Simulation summary

LiSr3AlSb2Se2 (P2/m) by DD-r²SCANH with spin-orbit coupling -> theoretical E_gap 1.15 eV
Bi7Cu8TcO8Se8 (P4mm) by DFT-r2SCAN (remark: the magnetic order is undecided) -> net magnetic moment μ 0.12 μ_B/atom
(211) In2GeS4 surface (Imma) by r²SCAN+rVV10 (remark: perhaps lowered by a distortion) -> E_surf 0.41 J m-2
LaTeBr (Pnma) by r²SCAN+rVV10 -> mean atomic volume 35.9 A^3/atom
Mn9Rh2Te9 (P-3) by DFT-r2SCAN -> ΔHf -0.47 eV atom⁻¹
CsLa24O36 (C2/m) by DFT-r2SCAN -> mass per unit volume 5.73 g/cm^3, energy above the convex hull of competing phases 61 meV atom⁻¹, cohesive energy Ec 6.80 eV atom⁻¹, DOS at the Fermi level 0.03 per eV per atom
Si2C2O3F6 (P321) by r²SCAN+rVV10 -> sliding barrier ΔE_slide 0.48 meV Å⁻², interlayer sliding barrier (at the harder gap if there are two) 0.48 meV Å⁻²
In2Zr7N8 (P-6m2), (0001) surface by DFT-r2SCAN -> E_surf 0.26 J m-2
LaFeSi (P4/nmm) by DFT-r2SCAN -> mean atomic volume 20.7 A^3/atom
NaBrF4 (I-4) by DFT-HSE06 -> theoretical E_gap 5.09 eV
(001) Ag5In5Sn2(SO4)12 surface (P2/m) by DFT-r2SCAN -> E_surf 0.28 J m-2
Sr3Bi2Si3S12 (Ia-3d) by r²SCAN+rVV10 -> mass per unit volume 3.94 g/cm^3, energy above the convex hull of competing phases 53 meV atom⁻¹, cohesive energy Ec 4.30 eV atom⁻¹
CaBi4O9 (P2/c) by DFT-r2SCAN -> ΔHf -1.41 eV atom⁻¹
PaV2Si2C (P4/mmm) by DFT-PBEsol -> modulus of rigidity 136 GPa, elastic modulus (E) 334 GPa
CoNi6Ge (Fm-3m) by DFT-r2SCAN -> compression modulus 214 GPa
Ru2Ir2Cu (P-3m1) by DFT-r2SCAN -> ΔHf -0.01 eV atom⁻¹